Computed values

Within PBEsol+DMFT, rhombohedral FeMn3Hf2 (No. 166) (+0.75% biaxial strain in the (10-10) plane) is found to have a max. long-lived d moment (PM state) of 0.846 μB, a largest instantaneous d-shell moment m_inst of 2.194 μB and a mass enhancement factor of 1.862. Within DFT (r2SCAN), FeCoSi (Pnma) is found to have a magnetic moment per atom of 0.94 Bohr magnetons per atom. Within r2SCANh, Al7P6Sb (Cm) is found to have a calculated VBM–CBM gap of 1.32 eV. Within PET-OMat-S (machine-learned potential), In2SbSe (R-3m) (remark: without LO-TO splitting) is found to have a highest optical phonon frequency at Γ of 113 cm-1. Within BLYP, Ta5C6 (Cmmm) (remark: doubtful: the cells may differ in a second way, such as a distortion that only some of them made, so their differences needn't come from the stated change) is found to have an electronic density of states near the Fermi level (within about 0.4 eV) of 0.178 states/eV per atom. cubic Mn23C6 (No. 225) was studied in DFT (PBEsol) (remark: doubtful), where its magnetic moment per atom equals 0.38 Bohr magnetons per atom. Within SevenNet-0 (machine-learned potential), Co3Fe5 (Pmm2) (remark: doubtful: it relaxed to a cell whose proportions differ from the given one's by over 8%) is found to have a formation energy from the elements of 0.04 eV/atom. tetragonal Ga4CoSc5 (No. 123) (-3% biaxial strain in the (001) plane, other dimensions held) was studied in DFT (LDA), where its electronic density of states near the Fermi level (within about 0.2 eV) equals 0.491 states/eV per atom, its electron spin polarization in an energy window around EF equals -0.21 % and its largest single-site spin moment (m_max) equals 0.408 μB. tetragonal GaNiZr4 (No. 124) was studied in r2SCAN+rVV10, where its electronic density of states near the Fermi level (within about 0.4 eV) equals 1.154 states/eV per atom. Mg2Hg2ZnTe5 (R3m) (R3m order with 25% unlike pairs) was studied in DFT (PBEsol), where its volume per atom equals 32.8 Å³/atom. LuHBrI (P-3m1) was studied in optB88-vdW, where its G_VRH equals 20.45 GPa, its Hill-averaged Young's modulus equals 51.33 GPa, its stiffness matrix element C11 equals 99.25 GPa, its stiffness matrix element C12 equals 26.50 GPa and its stiffness matrix element C13 equals 11.82 GPa. orthorhombic PF3 (No. 40) (-0.75% biaxial strain in the (100) plane) was studied in PBEsol+D3, where its conduction-band effective mass equals 1.71 m₀.